Crystal & Symmetry & System & Method & Result & experiment \\
\hline
WS2, doped with 10^20.3 cm⁻³ Nb, grown at 1100 °C with anion share 0.7 & - & - & r2SCAN & log₁₀(p/cm⁻³) 20.30; supersaturation Δμ -0.362 eV & - \\
trigonal PdTl$_2$ & P$\bar{3}$m1, #164 & - & r2SCAN & calculated band-gap energy 0.00 eV & PdTl2 (C16, I4/mcm): band gap = 0 eV (a metal, no gap) \\
orthorhombic LaNiAl$_2$(0 1 0) surface & Cmcm, #63 & - & PET-MAD (on structures that it relaxed, not DFT) & MLIP activation barrier E$_a$ for NH$_3$ dissociation from the gas phase at MLIP-optimized geometries 0.00 eV; dissociation barrier of adsorbed NH$_3$ (MLIP, on MLIP-relaxed structures) 0.52 eV & - \\
LuPt & Cmcm & (110) surface & PBE & surface energy per unit area 1.30 J/m² & - \\